## w-AlN, C_i, charge +1, spin 1/2, about Cs symmetry, nucleus: N with 4 Al at 1.86 to 1.91 Å, 3.73 Å from the atom with the most spin, mean of 2 alike
DFT-HSE06 results
¹⁴N isotropic hyperfine coupling constant: 3.90 MHz
¹⁴N dipolar HFCC A_dip (A∥ = A_iso + 2A_dip): 0.90 MHz
net unpaired spin inside the atomic Voronoi polyhedron: 0.015 electrons
s contribution to the site's PAW-sphere spin magnetisation: 0.002 electrons
l = 1 component of the spin population in the atom's PAW sphere: 0.009 electrons

## alpha-Al2O3, nearest-neighbor N_O–C_Al pair, charge -2, atom: Al with 5 O at 1.77 to 2.06 Å and 1 N at 2.10 Å, 2.1 Å from the defect
PBEsol ΔSCF on r2SCAN geometries results
remark: such values missed their lab check, which had only other elements
Al 2p core-level binding energy shift from the defect-free crystal: -0.65 eV

## clean Mo(110), reaction MoO2Cl2 → MoO2Cl* + Cl* at a full inhibitor layer of butylamine (bound by BuNH2 → C4H10N* + ½ H2; 5.9 per nm²), A = 1.54 nm² per cell
r2SCAN+rVV10 results
remark: the inhibitors move aside, over an unknown barrier
partial charge of the reacting Cl atom at the transition state from Bader analysis: -0.65 e

## amorphous In-Ga-Zn oxide (In:Ga:Zn = 1:1:2), In atom (bonded to 6 O at 2.11 to 2.36 Å), defect-free, quenched sample 1
DFT-r2SCAN results
remark: such values missed their lab check, which had only other elements; a learned potential made the glass
quadrupole coupling constant C_Q of ¹¹⁵In: -183 MHz
electric-field-gradient (EFG) asymmetry η: 0.51